Calculated properties

1. cubic Ge2In2O7: DFT-HSE06 electron complexity factor (HSE06) 1, effective mass m* of electrons along the axis of smallest mass from the HSE06 hybrid functional 0.24 m_e, HSE06 electron effective mass along the heaviest direction 0.24 m_e, assured HSE06 conduction-band complexity factor 1, assured DOS mass md* for electrons from HSE06 0.24 m_e, minimum vertical separation between the two lowest conduction bands near the CBM (HSE06, up to 5 eV) 3.37 eV
2. Ga2GeN4Zn (Pmn21, orthorhombic): DFT-HSE06 electron complexity factor (HSE06) 1, effective mass m* of electrons along the axis of smallest mass from the HSE06 hybrid functional 0.20 m_e, HSE06 electron effective mass along the heaviest direction 0.23 m_e, minimum vertical separation between the two lowest conduction bands near the CBM (HSE06) 2.46 eV, assured HSE06 conduction-band complexity factor 1, assured DOS mass md* for electrons from HSE06 0.21 m_e